DFT results

We ran AM05 on sodium hydride (NaH) [Fm3̄m] ((001) in-plane biaxial strain of +1%) and found that its computed band gap is 3.64 eV.
When a two-dimensional (2D) nanosheet of Hf₃Se₅Te is calculated with DFT-PBE, the electron affinity is 4.88 eV.